Simulation summary

We ran HSE06 ΔSCF on r²SCAN+rVV10 geometries on a C atom (bonded to 3 H and Ga; one of 2 alike) of intact adsorbed GaMe3 on clean m-HfO2(001) (adsorption density 0.95 nm⁻²) (remark: not checked against measurements; the surface is metastable, as it has a lower form) and found that its ΔBE(C 1s) vs. C bonded to 3 H and Ga in GaMe3(g) is -0.50 eV.
We ran HSE06 ΔSCF on r²SCAN+rVV10 geometries on a C atom (in C7H8OSi; bonded to H and 2 C; one of 5 alike) of the adsorbed product of the step O-H* + O-SiPh(OMe)2* → (O)2SiPh(OMe)* + MeOH (earlier: SiPh(OMe)3 binds at O-H and loses OMe as MeOH) on amorphous SiO2 surface with OH at an areal density of 4.1 nm⁻² (adsorption density 0.69 nm⁻²) (remark: not checked against measurements; one small patch, and a learned potential made the glass; the surface is metastable, as it has a lower form; the product may have lower forms) and found that its core-level C 1s binding-energy shift (relative to C bonded to H and 2 C in gaseous SiPh(OMe)3, a mean over 2 such atoms) is 0.22 eV.